DFT results

* Al4NP2Sb (#115): LAK formation energy -0.5 eV per atom
* LiAg2In3O6 (#12): optB88-vdW (remark: doubtful: it includes the strain energy of another functional's geometry) formation energy -1.4 eV per atom
* Rb2BiSbO4 (C2), +1.5% uniaxial strain along [100]: r2SCAN+SOC calculated smallest direct gap 2.233 eV
* Na2ScCl5 (#123): r2SCAN+D3(BJ)-ATM+SOC formation energy -2.1 eV per atom
* Zn2Ga2S5 (#164): r2SCAN+D3(BJ) calculated smallest direct gap 1.627 eV
* Mo3Ag (P2/m): RPA@r2SCAN formation energy 0.4 eV per atom
* Sn4Ge7Si (#156): HSE06 formation energy 0.1 eV per atom
* cesium magnesium bromide (#194): vdW-DF-cx volume 32 Å³ per atom
* CuZn3Te4 (#215), +1% (110) biaxial strain: PBEsol+D3(BJ) density of states within about 0.2 eV of the Fermi level 0.503 states/eV per atom
* ordered Rb0.5K0.5LiSe (#99): PET-OMat-S+D3(BJ) (machine-learned potential) bulk modulus 26 GPa
* hafnium oxide (#137), -1.2% (100) biaxial strain: revTPSS energy relative to the unstrained cell 3.417 meV/atom, mean in-plane stress, positive in tension -4.006 GPa
* ordered Zn0.75Cd0.25O (#47): PBEsol formation energy -1.2 eV per atom
* cubic mercury telluride (#216), -1.2% (001) biaxial strain: LAK energy relative to the unstrained cell 0.913 meV/atom, mean in-plane stress, positive in tension -0.427 GPa
* ordered NaInSi0.5Ge1.5O6 (#1): PBEsol (remark: without LO-TO splitting) highest zone-center phonon frequency 969 cm⁻¹
* GaAl2B2N5 (Imm2): PET-OMAD-S (machine-learned potential) shear modulus (Hill average) 153.9 GPa, Young's modulus (Hill average) 381.8 GPa, Poisson's ratio (Hill average) 0.241, Vickers hardness (empirical estimate) 23.23 GPa, longitudinal speed of sound in a polycrystal 10.43 km/s, transverse speed of sound in a polycrystal 6.092 km/s
* ordered Sr2MgSb1.5As0.5 (#8): PBEsol lowest optical phonon at the zone centre (negative if imaginary) 56.22 cm⁻¹